I-42d CuAlTe2(001) on F-43m GaP(100) by r2SCAN+rVV10 with HSE06 band edges -> valence band offset E_v(CuAlTe2) − E_v(GaP) 0.07 eV, conduction band offset E_c(CuAlTe2) − E_c(GaP) -0.03 eV